LDA gives AuCu2Fe [R-3m] an average volume per atom of 13 Å³/atom.